1. α-Ti₃AlC₂(0001)/tetragonal titanium diantimonide (112) junction: r2SCAN+rVV10 work of separation 3.34 J/m², shortest distance across 2.72 Å, contact potential 0.09 eV
2. F-43m GaAs(111)B on F-43m InP(111)A, fit 3: r2SCAN+rVV10 with HSE06 band edges (remark: not checked against measurements) valence offset (film less substrate) 0.44 eV, conduction offset (film less substrate) 0.36 eV [expt.: the interface of InP with GaAs: conduction band offset = 0.43 eV (in size)]